crystal	system	functional	remark	QCC C_Q for Zn-67 [MHz]	asymmetry parameter of the nuclear quadrupole interaction
amorphous InGaZnO4 of low density (5.53 g/cm³)	Zn atom (with a share of the trapped electrons; neighbours O at 1.92, 1.97 and 2.01 Å; nearest metal In at 2.70 Å; 4.62 Å from the defect) at interstitial H (charge -1; as a hydroxyl; nearest metals In at 2.5 Å, In at 2.7 Å, Ga at 2.9 Å, In at 3.0 Å and Ga at 3.0 Å)	LAK on r2SCAN geometries	such values missed their lab check; a learned potential made the glass; it may ionize in a larger cell; metals trap two of the electrons, and in HSE06 such forms are almost never as stable as charge +1	18.8	0.43